Computed values

r²SCAN+rVV10 gives HBr/In2O3(111) (bixbyite phase, coverage 0.6 nm⁻², clean starting surface) (in-plane supercell area: 1.78 nm2) (remark: from a provisional projection) a mean Br-In ICOHP for added Br bonded to 2 In of -2.46 eV and a ⟨ICOBI⟩(Br–In), added Br, CN_In = 2 of 0.38.